First-principles data

With PBEsol (partly with r2SCAN force constants) + T-matrix and Boltzmann transport, we obtain for a substitutional P impurity at the Si site (PSi) in β-Si3N4 [P63/m, #176] (charge state -1, off-site P (interstitial–vacancy-like), free-carrier scattering neglected, defect concentration 1×10²⁰ cm⁻³) (remark: the same calculation in r2SCAN missed its lab check on dopants that give free carriers; the defect's scattering is probably a little low; this method makes the pure crystal's conductivity far too high) a κ_L (⊥ c, 300 K) of 69.2 W/(m K) and a c-axis lattice thermal conductivity κ_L at 300 K of 139 W/(m K).
With r2SCAN, we obtain for an In atom (neighbours O at 2.04, 2.07, 2.12, 2.20 and 2.33 Å; nearest metal Zn at 3.24 Å) in amorphous InGaZnO4 (pristine structure from quench run 6) (remark: not checked against measurements; a learned potential made the glass) an initial-state chemical shift of the In 1s binding energy from its mean in the defect-free film of -0.34 eV.